Simulation summary

compound & space group & system & functional & result \\
\hline
Mg2SnSiP4 & No. 82 & (001) surface plane, terminated by half a plane of MgSn over 2 P & r2SCAN & mean surface energy 1.11 J/m²; filled surface states above valence top 0.60 eV; empty surface states below conduction bottom 0.60 eV; mean tensile surface stress averaged over directions 1.3 N/m \\
Mg4RhIrGe2 & No. 187 & (10-10) surface plane, terminated by half a plane of Ge over Mg2Rh and, on the other side, terminated by half a plane of Ge over Mg2Ir & r2SCAN & mean surface energy 1.28 J/m²; mean tensile surface stress averaged over directions 1.4 N/m \\
AgCuInGaTe4 & I-4 & (101) surface, ending in Ag over Te and, on the other side, ending in Te over In & r2SCAN+rVV10 & mean surface energy 0.49 J/m²; mean tensile surface stress averaged over directions 0.1 N/m \\
HfZrZn6 & P-6m2 & (0001) surface, ending in HfZn3 over ZrZn3 and, on the other side, ending in ZrZn3 over HfZn3 & r2SCAN & mean surface energy 1.56 J/m²; mean tensile surface stress averaged over directions 1.4 N/m \\
Co3Al2Si3 & No. 2 & (001) surface plane, terminated by Si over Co and Si and, on the other side, terminated by Al over Co and Si & r2SCAN & mean surface energy 1.65 J/m²; mean tensile surface stress averaged over directions 3.2 N/m \\
TiSn3O8 & No. 71 & (011) surface plane, terminated by 2 O over TiSn and, on the other side, terminated by 2 O over 2 Sn & r2SCAN & mean surface energy 1.31 J/m²; mean tensile surface stress averaged over directions 1.3 N/m \\
ZrCoIrIn & No. 216 & (111) surface plane, terminated by Co over In and, on the other side, terminated by Zr over Ir & r2SCAN & mean surface energy 2.07 J/m²; mean tensile surface stress averaged over directions 2.1 N/m \\
Ca2Ir3PdGa4 & No. 115 & (001) surface plane, terminated by Ga over IrPd and, on the other side, terminated by Ca over Ir & r2SCAN & mean surface energy 1.32 J/m²; mean tensile surface stress averaged over directions 1.2 N/m \\
WC-type RuB & - & (10-11) surface plane, terminated by B over Ru and, on the other side, terminated by Ru over B & r2SCAN & mean surface energy 3.05 J/m²; mean tensile surface stress averaged over directions 2.5 N/m \\
Zr3GeO8 & No. 121 & (112) surface plane, terminated by 2 O over O and, on the other side, terminated by O over O and 2 O & r2SCAN & mean surface energy 1.44 J/m²; filled surface states above valence top 0.96 eV; empty surface states below conduction bottom 0.19 eV; mean tensile surface stress averaged over directions 2.8 N/m \\
Mg2V3O8 & No. 12 & (31-1) surface plane, terminated by O over O and VO & r2SCAN+U & mean surface energy 0.85 J/m²; filled surface states above valence top 0.35 eV; mean tensile surface stress averaged over directions 1.4 N/m \\
Ag2CuAsO4 & No. 1 & (010) surface plane, terminated by AgO over O and, on the other side, terminated by Ag over CuO & r2SCAN & mean surface energy 0.61 J/m²; mean tensile surface stress averaged over directions -0.8 N/m \\
Y2Cr2Si2C & No. 12 & (100) surface plane, terminated by Y over C and, on the other side, terminated by Si over Cr & r2SCAN & mean surface energy 1.99 J/m²; mean tensile surface stress averaged over directions 0.8 N/m \\
shandite Ni3Pb2S2 & - & (01-12) surface plane, terminated by S over 2 Ni and, on the other side, terminated by NiPb2 over S & r2SCAN & mean surface energy 0.87 J/m²; mean tensile surface stress averaged over directions 1.2 N/m \\
V2CrGe & No. 131 & (100) surface plane, terminated by Cr2Ge over V and, on the other side, terminated by V over V2Ge & r2SCAN & mean surface energy 2.27 J/m²; mean tensile surface stress averaged over directions 1.6 N/m \\
Ca3YTi4O12 & No. 6 & (100) surface plane, terminated by 2 O over O and, on the other side, terminated by 2 O over O, CaYTi2, O, 2 O, 2 O and O & r2SCAN & mean surface energy 1.33 J/m²; mean tensile surface stress averaged over directions 1.5 N/m \\